Within DFT (r2SCAN), lanthanum aluminium oxide (211) (I4/mcm, No. 140) is found to have a surface formation energy of 1.63 J/m². Within DFT (r2SCAN), ordered ZnTe$_{0.125}$Se$_{0.875}$ (331) (F$\bar{4}$3m, No. 216) is found to have a surface formation energy of 0.53 J/m². Cs$_2$Se$_2$S (112) (Pmc2$_1$, No. 26) was studied in DFT (r2SCAN), where its surface formation energy equals 0.19 J/m². Within DFT (r2SCAN), PtZn$_4$ (11$\bar{1}$) (Cm, No. 8) is found to have a surface formation energy of 1.18 J/m². Zn$_4$Be$_3$Si$_3$O$_{13}$ (211) (P$\bar{4}$3n, No. 218) was studied in DFT (r2SCAN), where its surface formation energy equals 1.06 J/m². Ra$_4$Ba$_4$PtHf$_7$O$_{24}$ (100) (P$\bar{4}$3m, No. 215) was studied in r2SCAN+rVV10 (remark: may be polar), where its surface formation energy equals 1.49 J/m². Within DFT (r2SCAN), TlGdTi$_2$O$_6$ (100) (Pmc2$_1$, No. 26) is found to have a surface formation energy of 0.41 J/m². Within DFT (r2SCAN), antifluorite Rh$_2$As (331) is found to have a surface formation energy of 1.70 J/m². dolomite-type BaSn(BO$_3$)$_2$ (01$\bar{1}$2) was studied in DFT (r2SCAN), where its surface formation energy equals 0.83 J/m². Within r2SCAN+rVV10, Nd$_3$Bi$_2$O$_2$ (103) (I4/mmm, No. 139) (remark: perhaps lowered by a distortion) is found to have a surface formation energy of 0.88 J/m². Within DFT (r2SCAN), the (221) surface of Cu2ZnSiSe3S (Cm) is found to have a surface formation energy of 0.47 J/m². Within DFT (r2SCAN), willemite-II trisilicon tetranitride (332) (I$\bar{4}$3d, No. 220) is found to have a surface formation energy of 2.99 J/m². In the lab, Si3N4 (phase not stated) shows a mean surface energy of 1.8 J/m² (powder, clean, not oxidised). Within DFT (r2SCAN), SiTe$_2$O$_8$ (111) (C2, No. 5) (remark: may be polar) is found to have a surface formation energy of 1.41 J/m². Within DFT (r2SCAN), antimony monophosphide (210) (Fm$\bar{3}$m, No. 225) (remark: perhaps lowered by a distortion) is found to have a surface formation energy of 0.26 J/m². The (2-1-13) surface of Rb6ZnTl6Ge6 (R-3) was studied in DFT-PBEsol (remark: perhaps lowered by a distortion), where its surface formation energy equals 0.22 J/m². Within DFT (r2SCAN), HfWRe$_2$N$_6$ (203) (Cmcm, No. 63) is found to have a surface formation energy of 2.47 J/m². The (001) surface of Ta3WOs (I4mm) was studied in DFT (r2SCAN), where its surface formation energy equals 3.25 J/m². The (20-25) surface of LiVO3 (R-3) was studied in r2SCAN+rVV10, where its surface formation energy equals 0.72 J/m². sodium iodide (0001) (P6$_3$/mmc, No. 194) was studied in DFT (r2SCAN), where its surface formation energy equals 0.10 J/m². Cs$_3$TlI$_4$ (110) (Im$\bar{3}$m, No. 229) was studied in r2SCAN+rVV10, where its surface formation energy equals 0.21 J/m². The (101) surface of Mg4Pt2H (I-42m) was studied in DFT-PBEsol, where its surface formation energy equals 1.28 J/m². VB$_4$ (110) (Pnnm, No. 58) was studied in DFT (r2SCAN), where its surface formation energy equals 2.36 J/m². Within r2SCAN+rVV10, the (211) surface of Cd2PCl (I-42d) is found to have a surface formation energy of 0.52 J/m². Within DFT (r2SCAN), Cs$_4$VSe$_4$ (221) (P4$_2$/nmc, No. 137) (remark: perhaps lowered by a distortion) is found to have a surface formation energy of 0.21 J/m².